Calculated properties

## tetragonal GaCuZrGe (P4/nmm, tetragonal), neutral Cu antisite on the Zr site (Cu_Zr), 32-atom simulation cell
optPBE-vdW results
density of states within about 0.4 eV of the Fermi level: 0.483 states/eV per atom

## rhombohedral SnPb₃O₆ (R3̄, rhombohedral)
hybrid DFT (HSE06) results
theoretical widest gap near the Fermi level: 1.681 eV
theoretical gap between filled and empty levels: 1.681 eV

## RhIr₈, thin (100)-oriented layer, around 8 Å thick, {110} surface in the parent cubic setting
DFT (r2SCAN) results
theoretical band gap: 0.00 eV

## (1 1 0)-oriented tetragonal Al₅Ir₄Nb surface (P4/mmm, tetragonal), 8.4-Å-thick slab
MS-B86bl results
density of states within about 0.2 eV of the Fermi level: 0.430 states/eV per atom

## KRb3Cl8F4 (I4/mmm)
DFT (PBEsol) results
energy of mixing from RbCl2F and KCl2F in the P4/mmm structure: 1.032 meV/atom

## Si3C2Ge (Cm), (010) surface, 9.3 Å film
DFT-LDA results
density of states within about 0.2 eV of the Fermi level: 0.233 states/eV per atom

## RuCo3 (P-3m1), (10-10) surface, 11.1 Å film
mBEEF results
density of states within about 0.2 eV of the Fermi level: 0.881 states/eV per atom
spin polarisation near the Fermi level: -42.83 %
largest spin moment on one atom: 2.004 μB

## orthorhombic In₆NiCo (Pmn2₁, orthorhombic)
PET-OMat-S (machine-learned potential) results
bulk modulus: 63 GPa

## (0 0 1)-oriented orthorhombic Fe₂Mn surface (Fmmm, orthorhombic), 17.9-Å-thick slab
MEAM (force field) results
surface energy: 2.31 J/m2

## La2Rh4ZnGa3 (P-4m2), neutral Ga vacancy (5-fold site), 30-atom cell, from the pure elements
r²SCAN+rVV10+SOC results
remark: doubtful: it includes the strain energy of another functional's geometry
formation energy: 2.69 eV

## (101̄1)-oriented rhombohedral Ni₃Rh₂ surface (R3̄m, rhombohedral), 4.5-Å-thick slab
hybrid DFT (HSE06) results
theoretical band gap: 0.00 eV

## orthorhombic Hg₃MgSe₂Te₂ (Cmm2, orthorhombic), neutral Hg antisite on the Mg site (Hg_Mg), 32-atom simulation cell
DFT (r2SCAN) results
mean outward shift of the defect site's first shell of neighbours: 0.065 Å
largest shift of a host atom: 0.070 Å

## (1 0 0)-oriented monoclinic Cu₂CsCl₂I surface (P2₁/m, monoclinic), 21.2-Å-thick slab
r²SCAN+SOC results
remark: doubtful: it includes the strain energy of another functional's geometry
surface energy: 0.14 J/m2

## (101̄1)-oriented rhombohedral Ni₉W₄ surface (R3̄m, rhombohedral), 3.9-Å-thick slab
hybrid DFT (HSE06) results
work function: 4.82 eV

## ZnV2O4 (R3m), neutral Zn vacancy (4-fold site), 28-atom cell
r²SCAN50 results
theoretical widest gap near the Fermi level: 4.858 eV
theoretical gap between filled and empty levels: 4.858 eV
net spin moment of the cell: 14 μB
largest spin moment on one atom: 1.673 μB

## (0001)-oriented rhombohedral Co₂Fe₂Ge surface (R3̄m, rhombohedral), 8.2-Å-thick slab
DFT (PBEsol) results
work function: 4.16 eV

## tetragonal TaNb₂VC₄ (P4/mmm, tetragonal)
r²SCAN+SOC results
remark: doubtful: the cells may differ in a second way, such as a distortion that only some of them made, so their differences needn't come from the stated change
density of states within about 0.4 eV of the Fermi level: 0.450 states/eV per atom

## monoclinic Ru₃Sr₂O₈ (C2/m, monoclinic), neutral missing Ru atom (v_Ru) (site 1 of 2), 26 atoms per supercell, pure elements as reference
PET-OMat-S (machine-learned potential) results
formation energy: 2.02 eV

## TaWGe (P-62m)
DFT (PBEsol) results
formation energy: -0.19 eV/atom

## AcPtI, Br substituting for I in a sheet, 25% Br
rMGGAC results
remark: doubtful
ionization energy: 4.73 eV

## hexagonal Au₃Pd (P6₃/mmc, hexagonal), Co incorporated on the Pd sublattice (Co_Pd), site fraction 1/6
r²SCAN+rVV10 results
density of states within about 0.4 eV of the Fermi level: 0.336 states/eV per atom
spin polarisation near the Fermi level: -8.48 %
net spin moment of the cell: 2.14 μB
largest spin moment on one atom: 2.085 μB

## (1 0 0)-oriented tetragonal Cu₂BaSb₂ surface (P4/nmm, tetragonal), 9.3-Å-thick slab
DFT-LDA results
work function: 4.06 eV

## monoclinic Sn₅Ge₉ (Cm, monoclinic), neutral Ge antisite on the Sn site (Ge_Sn) (site 5 of 5), Ge-rich case, periodic cell with 42 atoms
SevenNet-0 (machine-learned potential) results
formation energy: 0.06 eV

## (1 1 0)-oriented low-cristobalite AlPO₄ surface (C222₁, orthorhombic), 5.1-Å-thick slab
HSE06@PBE results
electron affinity: 2.07 eV

## U2Pt2In (P4/mbm), (100) surface, 11.5 Å film
PET-OMat-S (machine-learned potential) results
remark: not the ground state
surface energy: 1.43 J/m2

## (0 1 0)-oriented monoclinic Pt₆Rh₂Ru surface (C2/m, monoclinic), 7.7-Å-thick slab
r²SCAN+SOC results
work function: 5.46 eV

## tetragonal Cu₂PtMn (P4/mmm, tetragonal), Co incorporated on the Pt sublattice (Co_Pt), site fraction 1/8
DFT (PBEsol) results
density of states within about 0.4 eV of the Fermi level: 0.409 states/eV per atom
spin polarisation near the Fermi level: -23.40 %
net spin moment of the cell: 36.45 μB
largest spin moment on one atom: 3.818 μB

## tetragonal RuMnCaGe₂ (I4̄m2, tetragonal)
DFT (PBEsol) results
volume: 17.2 Å³/atom

## tetragonal Ba₂SeTe (P4/mmm, tetragonal), neutral missing Ba atom (v_Ba) (next to 4 Se and 2 Te), 32-atom simulation cell
optB86b-vdW results
remark: doubtful: the moment doesn't fit the electron count, so bands are partly filled on this k-mesh
net spin moment of the cell: 1.748 μB
largest spin moment on one atom: 0.143 μB

## (1 0 0)-oriented tetragonal AgAu₃ surface (I4/mmm, tetragonal), 8.1-Å-thick slab
DFT (PBEsol) results
surface energy: 1.20 J/m2

## rhombohedral FeLa₂LiO₆ (R3̄, rhombohedral), In incorporated on the Li sublattice (In_Li), site fraction 1/4
mBEEF results
remark: not the ground state
net spin moment of the cell: 10 μB
largest spin moment on one atom: 2.155 μB

## monoclinic Ti₂Hf₃S₂Se₈ (C2/m, monoclinic), neutral missing Hf atom (v_Hf) (next to 6 Se), 45-atom simulation cell
rVV10 results
remark: doubtful: the cell, or its vacuum, may be too small for this result
density of states within about 0.4 eV of the Fermi level: 0.212 states/eV per atom